Computed values

With hybrid DFT (HSE06), we obtain for Ba4Cl2PSb [P2/m, #10] a calculated band gap of 1.34 eV. Calculations on Y6IrCu5 intermetallic [Cmmm, #65] with DFT (r2SCAN) yield an ωp of 4.17 eV, a root-mean-square Fermi velocity of 4.61 ×10⁵ m/s, an electrical resistivity times electron MFP of 13.9 ×10⁻¹⁶ Ω m², a smallest intraband plasma frequency of 4.07 eV, an ωp,max of 4.23 eV and a ρλ product along the best axis of 13.5 ×10⁻¹⁶ Ω m². With DFT (r2SCAN), we obtain for strontium hexafluorosilicate [Fm-3m, #225] an E_hull of 42 meV per atom, an atomisation energy per atom of 5.23 eV/atom and a crystal density of 2.77 g/cm3. With DFT (r2SCAN), we obtain for NaEuTi2O6 (sodium europium titanium oxide) [Pmn21, #31] a hole effective mass along the c axis of 4.8 m0, a b-axis hole mass mh,b of 6.8 m0 and a hole eff. mass (a direction) of 15 m0.